First-principles data

## Sb2SeTe2 [R3m], Mg_{Sb} defect (next to 3 Se and 3 Te), site fraction 1/14
PBE+D3(BJ) results
lattice constant a: 4.163 Å
lattice constant c: 29.18 Å
mean distance from the doped site to its 6 nearest neighbours: 2.882 Å
change in volume per atom: -0.989 %

## Sc2InAl2N5 [R3m], Ge_{In} defect, site fraction 1/4
DFT-PBEsol results
lattice constant a: 3.062 Å
lattice constant c: 37.57 Å
mean distance from the doped site to its 6 nearest neighbours: 2.124 Å
change in volume per atom: -1.299 %

## Hf2ZrSe6 [C2/m]
PBE+D3(BJ) results
lattice constant a: 13.73 Å
lattice constant b: 3.727 Å
lattice constant c: 8.850 Å
density: 7.012 g/cm³
mean distance to the nearest neighbour: 2.670 Å
β of the conventional cell: 105.3 °

## VO2 [Pnma]
DFT-PBEsol results
lattice constant a: 5.865 Å
lattice constant b: 3.795 Å
lattice constant c: 8.380 Å

## ordered Sc0.25Al0.75N [Pmm2], Sn_{Al} defect (site 2 of 2), site fraction 1/12
DFT-PBE results
lattice constant a: 3.219 Å
lattice constant b: 6.497 Å
lattice constant c: 4.545 Å
mean distance from the doped site to its 4 nearest neighbours: 2.087 Å
change in volume per atom: 2.547 %

## Cd2SeTe [R3m]
DFT-PBE results
lattice constant a: 4.535 Å
lattice constant c: 22.20 Å

## Sn3PtS8 [P-1], Sb_{S} defect (site 1 of 4), site fraction 1/16
PBE+D3(BJ) results
lattice constant a: 3.657 Å
lattice constant b: 6.315 Å
lattice constant c: 11.78 Å
mean distance from the doped site to its 3 nearest neighbours: 2.926 Å
change in volume per atom: 1.245 %

## ordered Hf0.5Zr0.5N [Pmma], Pb_{Hf} defect, x_Pb = 12.5%
DFT (r2SCAN) results
lattice constant a: 5.494 Å
lattice constant b: 3.195 Å
lattice constant c: 5.527 Å
mean distance from the doped site to its 6 nearest neighbours: 2.515 Å
change in volume per atom: 2.890 %

## Sr3NbTi2O9 [P4/mmm]
DFT-PBE results
lattice constant a: 3.986 Å
lattice constant c: 11.96 Å

## CuCd2GaS4 [I-42m]
DFT (r2SCAN) results
lattice constant a: 5.557 Å
lattice constant c: 11.30 Å

## LiSi2N3 [Cmc2_1], In_{Si} defect, site fraction 1/12
DFT-PBE results
lattice constant a: 9.389 Å
lattice constant b: 5.391 Å
lattice constant c: 4.878 Å
mean distance from the doped site to its 4 nearest neighbours: 2.081 Å
change in volume per atom: 4.008 %

## NaSn2 [C2/m], In_{Sn} defect (site 2 of 5), site fraction 1/16
DFT-PBEsol results
lattice constant a: 13.46 Å
lattice constant b: 6.778 Å
lattice constant c: 15.53 Å
mean distance from the doped site to its 4 nearest neighbours: 2.909 Å
change in volume per atom: -0.591 %

## GeSi9 [I-4m2], Ga substituting for Si (site 4 of 5), 5.56% Ga
DFT-PBEsol results
lattice constant a: 3.852 Å
lattice constant c: 27.54 Å
mean distance from the doped site to its 4 nearest neighbours: 2.394 Å
change in volume per atom: 0.627 %

## LaYO3 [P3m1], Zr_{Y} defect, x_Zr = 16.7%
DFT-PBEsol results
lattice constant a: 3.770 Å
lattice constant c: 5.940 Å
mean distance from the doped site to its 4 nearest neighbours: 2.050 Å
change in volume per atom: -0.295 %

## MgCd4ZnTe6 [Cm]
DFT-PBE results
lattice constant a: 15.30 Å
lattice constant b: 4.612 Å
lattice constant c: 13.06 Å

## InGaAl2N4 [Cm]
DFT-PBE results
lattice constant a: 12.01 Å
lattice constant b: 3.247 Å
lattice constant c: 11.31 Å